Compound & Symmetry & System & Method & Electron effective mass [m_e] \\
\hline
TaLaO4 & P-4m2, tetragonal & - & r2SCAN & 0.85 \\
InScN2 & C2/m, monoclinic & -1.5% biaxial strain in the (001) plane & PBEsol & 0.42 \\
BiCs3 & Fm-3m, cubic & on the lattice of Cs3Sb & r2SCAN & 0.17 \\
BiTl3SbCl9 & P3m1, trigonal & - & PBEsol & 0.94 \\
NbNaO2S & P4/mmm, tetragonal & - & PBE & 0.25 \\
NbTaScLuO8 & P2, monoclinic & +1.5% biaxial strain in the (010) plane & PBE & 3.62 \\
PdSeO4 & C2/c, monoclinic & +1.2% shear strain between [100] and [010] & PBE & 1.77 \\
GeHf3O8 & P312 & - & r2SCAN & 0.68 \\